{"formula": "CaSb2HfO6", "sg": "R3", "case": "on the lattice of CaSb2TiO6", "xc": "DFT-PBEsol", "theoretical smallest direct gap [eV]": 3.037}
{"formula": "SnGe4S2Te3", "sg": "Cm", "xc": "hybrid DFT (HSE06)", "theoretical smallest direct gap [eV]": 0.626}